Simulation summary

Formula & Method & Remark & Thermochemical onset at 0 K [eV] \\
\hline
gas-phase electron-impact dissociative ionization e + Si(CF3)F2 → Si(CF3)F⁺ + F + 2e & r2SCAN-D4//ωB97X-D3(BJ) & not checked against measurements & 14.73 \\